Computed values

monoclinic ordered GaAs$_{0.5}$Sb$_{0.5}$ (P2$_1$, No. 4), neutral antimony-site vacancy, pure-element reservoirs, 32-atom supercell by SOGGA (remark: doubtful: it includes the strain energy of another functional's geometry) => formation energy 0.9 eV
AlIn2Se3 (P1) by MACE-MPA-0+D3(BJ) (machine-learned potential) => mean atomic volume 29 Å³ per atom
(010)-oriented orthorhombic KGa surface (Pnma, No. 62), slab thickness = 8.9 Å by DFT-HSE06 (remark: doubtful: the gap is so narrow that the bands may be crossed or inverted) => calculated E$_g$ 0.1 eV
(001)-oriented orthorhombic Sc$_5$TiIn$_6$ surface (Immm, No. 71), slab thickness = 6.6 Å by DFT-HSE06 => calculated E$_g$ 0.0 eV